| compound | symmetry | system | functional | surface energy γ [J/m²] |
|---|---|---|---|---|
| NaZnSb | Pbca | (100) surface | r2SCAN | 0.5 |
| Pt3Se4 | No. 166 | (0001) surface | r2SCAN+rVV10 | 0.3 |